S3SeTiZr [No. 156], antimony on the sulfur site (Sb_S) (site 3 of 3), substitution level 1/12 | PBE+D3(BJ) | lattice constant a 3.534 Å | length of lattice vector c 11.48 Å | doped-site bond distance d_avg, averaged over the 3 nearest neighbours 2.796 Å | atomic volume change ΔΩ/Ω0 0.450 %
MgZnAl4O8 [F-43m] | DFT-PBEsol | lattice constant a 8.101 Å
ScGaN2 [R-3m], Al substituting for Ga, 1 in 7 | DFT-PBE | lattice constant a 3.130 Å | length of lattice vector c 14.93 Å | doped-site bond distance d_avg, averaged over the 6 nearest neighbours 2.121 Å | atomic volume change ΔΩ/Ω0 -0.866 %
Ca3La3Pb2 [No. 166] | DFT-r2SCAN | lattice constant a 7.085 Å | length of lattice vector c 18.18 Å
AgCuMg2Sb2 [No. 160], manganese on the copper site (Mn_Cu), substitution level 1/4 | DFT-PBE | lattice constant a 4.542 Å | length of lattice vector c 22.29 Å | doped-site bond distance d_avg, averaged over the 8 nearest neighbours 2.754 Å | atomic volume change ΔΩ/Ω0 0.529 %
Al3As2Sb [No. 44] | DFT-PBEsol | lattice constant a 4.131 Å | b lattice parameter 12.39 Å | length of lattice vector c 5.838 Å
trigonal elemental selenium, substitutional bromine dopant (Br_Se), substitution level 1/27 | PBE+D3(BJ) | lattice constant a 4.048 Å | length of lattice vector c 5.264 Å | doped-site bond distance d_avg, averaged over the 2 nearest neighbours 2.840 Å | atomic volume change ΔΩ/Ω0 -1.025 %
Al4CuPt [No. 166], silicon on the aluminum site (Si_Al) (10-fold site), substitution level 1/16 | DFT-PBEsol | lattice constant a 4.097 Å | length of lattice vector c 20.14 Å | doped-site bond distance d_avg, averaged over the 10 nearest neighbours 2.716 Å | atomic volume change ΔΩ/Ω0 -0.757 %
2H-lead diiodide [No. 164] | PBE+D3(BJ) | lattice constant a 4.559 Å | length of lattice vector c 6.973 Å | density 6.100 g/cm^3 | ⟨dNN⟩ 3.240 Å | average layer-to-layer distance 6.973 Å [experimental value: a = 4.54 Å, density 6.16 g/cm³ (specific gravity)]
AlGaPSb [No. 160], selenium on the phosphorus site (Se_P), substitution level 1/7 | DFT-PBEsol | lattice constant a 4.156 Å | length of lattice vector c 20.09 Å | doped-site bond distance d_avg, averaged over the 4 nearest neighbours 2.630 Å | atomic volume change ΔΩ/Ω0 2.012 %
Al2GaInSe4, sheet | DFT-PBE | lattice constant a 3.851 Å | b lattice parameter 6.688 Å | ⟨dNN⟩ 2.482 Å | distance between the outermost atomic planes 5.147 Å | mean In–neighbor distance (4 nearest neighbors) 2.674 Å | mean Al–neighbor distance (4 nearest neighbors) 2.490 Å
Bi5Sb3 [No. 160] | DFT-r2SCAN | lattice constant a 8.943 Å | length of lattice vector c 12.12 Å
InGa3N4 [P3m1] | DFT-PBEsol | lattice constant a 3.266 Å | length of lattice vector c 10.72 Å
InScN2 [P3m1] | DFT-PBEsol | lattice constant a 3.536 Å | length of lattice vector c 5.461 Å | density 5.274 g/cm^3 | ⟨dNN⟩ 2.111 Å | minimum distance between any two atoms 2.094 Å
IrLaP [No. 109], selenium on the phosphorus site (Se_P), substitution level 1/10 | DFT-PBEsol | lattice constant a 4.123 Å | length of lattice vector c 14.29 Å | doped-site bond distance d_avg, averaged over the 3 nearest neighbours 2.556 Å | atomic volume change ΔΩ/Ω0 0.809 %
Ge2Si2TaTi [No. 5] | DFT-r2SCAN | lattice constant a 4.892 Å | b lattice parameter 8.506 Å | length of lattice vector c 4.985 Å | density 7.897 g/cm^3 | ⟨dNN⟩ 2.577 Å | ∠(a, c) of the conventional cell 119.3 deg
lead(II) selenide (PbSe) [No. 63] | rev-vdW-DF2 | lattice constant a 4.280 Å | b lattice parameter 11.99 Å | length of lattice vector c 4.474 Å | density 8.277 g/cm^3 | ⟨dNN⟩ 2.847 Å | average layer-to-layer distance 5.997 Å [experimental value: PbSe (clausthalite, Fm-3m): density 8.1 g/cm³ (288 K)]
AlAsInP [No. 156] | DFT-PBEsol | lattice constant a 4.063 Å | length of lattice vector c 6.720 Å
TaW [No. 65], molybdenum on the tungsten site (Mo_W), 6.25% Mo doping | DFT-r2SCAN | lattice constant a 3.221 Å | b lattice parameter 4.636 Å | length of lattice vector c 4.511 Å | doped-site bond distance d_avg, averaged over the 8 nearest neighbours 2.792 Å | atomic volume change ΔΩ/Ω0 -0.029 %
SnSb2Te4, P substituting for Te (6-fold site) in a sheet, 25% P | DFT-PBE | lattice constant a 4.191 Å | distance between the outermost atomic planes 10.68 Å | doped-site bond distance d_avg, averaged over the 6 nearest neighbours 2.859 Å | relative change in area per atom -8.035 %
Al2PSb [Pmm2], Pb substituting for Al (next to 3 P and 1 Sb), 1 in 12 | DFT-PBEsol | lattice constant a 4.177 Å | b lattice parameter 12.51 Å | length of lattice vector c 5.802 Å | doped-site bond distance d_avg, averaged over the 4 nearest neighbours 2.763 Å | atomic volume change ΔΩ/Ω0 3.125 %
sellaite (magnesium difluoride), oxygen on the fluorine site (O_F), -2.4% equibiaxial strain parallel to (001), O doping level 25% | DFT-PBEsol | lattice constant a 4.514 Å | length of lattice vector c 3.152 Å | doped-site bond distance d_avg, averaged over the 3 nearest neighbours 2.008 Å | atomic volume change ΔΩ/Ω0 1.473 %
Ga7InSe8 [No. 1] | PBE+D3(BJ) | lattice constant a 3.802 Å | b lattice parameter 6.586 Å | length of lattice vector c 16.49 Å
Si4CGe3 [Pm], S substituting for C (site 2 of 2), 1 in 4 | DFT-PBE | lattice constant a 6.565 Å | b lattice parameter 3.881 Å | length of lattice vector c 12.33 Å | doped-site bond distance d_avg, averaged over the 4 nearest neighbours 2.467 Å | atomic volume change ΔΩ/Ω0 3.699 %
Ga2SeTe [No. 156], zinc on the gallium site (Zn_Ga) (site 7 of 8), 12.5% Zn doping | PBE+D3(BJ) | lattice constant a 3.923 Å | length of lattice vector c 32.04 Å | doped-site bond distance d_avg, averaged over the 4 nearest neighbours 2.548 Å | atomic volume change ΔΩ/Ω0 -1.904 %
AsGaInSb [No. 25], zinc on the gallium site (Zn_Ga), -2.4% equibiaxial strain parallel to (100), a {100} plane of the underlying tetragonal lattice, Zn doping level 12.5% | DFT-PBEsol | lattice constant a 4.223 Å | b lattice parameter 4.350 Å | length of lattice vector c 5.977 Å | doped-site bond distance d_avg, averaged over the 4 nearest neighbours 2.521 Å | atomic volume change ΔΩ/Ω0 -0.398 %
AlN4Sc3 [No. 166] | DFT-PBEsol | lattice constant a 3.100 Å | length of lattice vector c 30.21 Å | density 4.317 g/cm^3 | ⟨dNN⟩ 2.176 Å | mean Al–neighbor distance (6 nearest neighbors) 2.113 Å
C2GeTi3 [No. 194], zirconium on the titanium site (Zr_Ti) (3-fold site), 5.56% Zr doping | DFT-r2SCAN | lattice constant a 3.109 Å | length of lattice vector c 17.89 Å | doped-site bond distance d_avg, averaged over the 3 nearest neighbours 2.220 Å | atomic volume change ΔΩ/Ω0 1.438 %
Fe2MnPt [No. 25], lead on the platinum site (Pb_Pt) (8-fold site), 12.5% Pb doping | DFT-PBE | lattice constant a 3.252 Å | b lattice parameter 4.096 Å | length of lattice vector c 8.203 Å | doped-site bond distance d_avg, averaged over the 8 nearest neighbours 2.699 Å | atomic volume change ΔΩ/Ω0 1.708 %
CsRb3H4 [Pm-3m], Na substituting for Cs, 1 in 4 | DFT-PBEsol | lattice constant a 5.932 Å | doped-site bond distance d_avg, averaged over the 6 nearest neighbours 2.697 Å | atomic volume change ΔΩ/Ω0 -4.693 %
cubic Ca3Cl3P, selenium on the phosphorus site (Se_P), substitution level 1/4 | DFT-PBEsol | lattice constant a 5.624 Å | doped-site bond distance d_avg, averaged over the 6 nearest neighbours 2.890 Å | atomic volume change ΔΩ/Ω0 -0.079 %
Cd5Se3Te3Zn [No. 8] | DFT-r2SCAN | lattice constant a 16.49 Å | b lattice parameter 4.432 Å | length of lattice vector c 10.53 Å